Simulation summary

Calculations on tetragonal Al2 As1 P1 (#115) with HSE06 yield a calculated band gap of 2.08 eV.
Calculations on tetragonal Cd1 S2 Sn1 (#129) with LDA (remark: without LO-TO splitting) yield a highest zone-center phonon of 288 cm-1.
Calculations on monoclinic C1 N2 Nb1 Ta2 (#8) with PET-OMat-S (machine-learned potential) yield a bulk modulus of 292 GPa.
With PBE, we obtain for NaBaTiBiO6 (F-43m) (at 3 GPa) a calculated smallest direct gap of 0.866 eV.
Calculations on CoCuGeSi (Pmc21) (-2.4% uniaxial strain along [010]) with PET-OMat-S (machine-learned potential) yield a volume of 13.3 Å³/atom.
Calculations on tetragonal Bi4 Ca2 Fe1 Mo1 (#115) (under 3 GPa) with PBE yield a volume of 25.1 Å³/atom.
Calculations on chalcopyrite ZGP (#122) (ε_[001] = +1%, uniaxial) with WC yield a hole mass (harmonic mean over directions) of 0.183 m_e, an energy relative to the unstrained cell of 0.556 meV/atom and a uniaxial stress, positive in tension of 0.929 GPa. Experimentally, unstrained ZnGeP2 (I-42d) has a hole mass of 0.5 m_e (260 to 430 K, transport).
With rigid-ion Morse (force field), we obtain for tetragonal Ca1 O2 Zn1 (#115) (ε_biax = +0.75% in the (001) plane) (remark: doubtful: it relaxed to a cell whose proportions differ from the given one's by over 8%; without LO-TO splitting) a highest zone-center phonon of 583 cm-1.
With PBE, we obtain for ZrCu (R-3m) a volume of 18.4 Å³/atom.
Calculations on cubic C1 N3 Nb4 (#221) with r²SCAN yield a lattice constant a of 4.428 Å, a density of 8.139 g/cm³ and a mean distance to the nearest neighbour of 2.214 Å.
With r²SCAN, we obtain for monoclinic Al1 B2 Ga1 N4 (#8) (ε_biax = -3% in the (100) plane) an electron effective mass of 0.62 m_e.
Calculations on monoclinic S1 Se1 Sn4 Te2 (#12) with PBE yield a formation energy of -0.34 eV/atom.
With revTPSS, we obtain for tetragonal Cd1 Ge2 Mg1 P4 (#82) (ε_biax = -1.2% in the (001) plane) a calculated smallest direct gap of 1.634 eV.
Calculations on monoclinic Ba2 Bi2 O2 Se3 (#12) (ε = +1.5% along [010], all other strain components zero) with PBE yield a hole mass (harmonic mean over directions) of 0.433 m_e.
With Stillinger-Weber (force field), we obtain for monoclinic S1 Se1 Zn2 (#8) (+5.4% shear, axes [001] and [010]) an energy relative to the unstrained cell of 7.603 meV/atom and a shear stress of 2.097 GPa.
Calculations on BaO2 (Pnma) (at 1.5 GPa) with PBE (remark: doubtful) yield an electron effective mass of 2.15 m_e.
With PBE, we obtain for trigonal As3 In4 P1 (#156) a volume of 28.7 Å³/atom.
Calculations on hexagonal Ru1 Si1 Zr1 (#189) (under 3 GPa) with PBE yield a density of states within about 0.2 eV of the Fermi level of 0.434 states/eV per atom.
Calculations on tetragonal Fe1 Li1 P1 (#129) (ε_[001] = -3%, uniaxial) with rSCAN yield a density of states within about 0.2 eV of the Fermi level of 0.464 states/eV per atom.
With r²SCAN, we obtain for tetragonal Co1 Li1 O4 Os1 (#91) a magnetic moment of 0.44 μB/atom.
With r²SCAN, we obtain for In2AsP (P-4m2) (+1.2% biaxial strain in the (001) plane) a volume of 27.4 Å³/atom.
With PET-OMat-S (machine-learned potential), we obtain for hexagonal Mo1 N2 Ru1 (#194) a lowest optical phonon at the zone centre (negative if imaginary) of 72.67 cm⁻¹.
Calculations on trigonal Mo1 Se2 Te2 W1 (#156) (ε_[11̄00] = -1.6%, uniaxial) with MACE-MPA-0+D3(BJ) (machine-learned potential) yield an energy relative to the unstrained cell of 2.345 meV/atom and a uniaxial stress, positive in tension of -2.083 GPa.
Calculations on rhombohedral Cu1 Ru1 (#166) with MACE-MPA-0 (machine-learned potential) yield an elastic constant C44 of 75.14 GPa, a Poisson's ratio (Hill average) of 0.336, a longitudinal speed of sound in a polycrystal of 5.515 km/s, a transverse speed of sound in a polycrystal of 2.744 km/s and an elastic Debye temperature of 388.3 K.
Calculations on RuMn3Te8 (R-3) with r²SCAN (remark: doubtful: it includes the strain energy of another functional's geometry) yield a formation energy of -0.16 eV/atom.
With PW91, we obtain for Au2NiSn (C2/m) (at 0.5 GPa) a density of states within about 0.2 eV of the Fermi level of 0.622 states/eV per atom and a mean Fermi velocity of 5.272 10⁵ m/s.
With PBE, we obtain for cubic Nb1 O6 Sn1 Sr1 Ti1 (#216) (ε_biax = -1.5% in the (001) plane) a density of states within about 0.2 eV of the Fermi level of 0.260 states/eV per atom, an energy relative to the unstrained cell of 6.825 meV/atom and a mean in-plane stress, positive in tension of -5.595 GPa.
With B3LYP+D3(BJ)-ATM, we obtain for orthorhombic Al1 As2 Ga1 (#31) a calculated band gap of 1.99 eV.
Calculations on tetragonal Al2 Ba1 Nb2 O12 Sr3 (#107) with r²SCAN yield a volume of 12.2 Å³/atom.
With HSE06, we obtain for orthorhombic Mo2 Si6 W1 (#21) (ε_[100] = +1%, uniaxial) (remark: doubtful: the step to a band edge, which was taken from another method's bands, may not hold here) a calculated band gap of 0.41 eV.
With PBE, we obtain for Sc2In3AlN6 (Cm) a shortest distance from Sc to its first shell of neighbours of 2.219 Å and a longest distance from Sc to its first shell of neighbours of 2.312 Å.
Calculations on rhombohedral As4 In8 N1 P3 (#160) with r²SCAN yield a volume of 25.6 Å³/atom.